r2SCAN on HSE06 geometries run on h-BN, nearest-neighbor C_{N}–Mg_{B} pair, at the measured lattice, charge +1, spin 1/2, about Cs symmetry, nucleus: N with 3 B at 1.44 to 1.45 Å, 2.45 Å from the atom with the most spin, mean of 2 alike, the lower in isotropic coupling's size of 2 such (remark: in a test radical the isotropic part was over 25% off the all-electron value) finished: isotropic ¹⁴N hfcc = 6.57 MHz, ¹⁴N dipolar HFCC A_dip (A∥ = A_iso + 2A_dip) = 2.02 MHz
PBEsol on HSE06 geometries run on wurtzite AlN (P63mc), nearest-neighbor Ge_{Al}–V_{Al} pair, charge 0, spin 1, about C1 symmetry, nucleus: N with 3 Al at 1.87 Å, 3.47 Å from the atom with the most spin finished: isotropic ¹⁴N hfcc = 9.36 MHz, ¹⁴N dipolar HFCC A_dip (A∥ = A_iso + 2A_dip) = 14.0 MHz, ¹⁴N nuclear quadrupole coupling constant = 3.93 MHz, Voronoi spin population of the atom = 0.618 electrons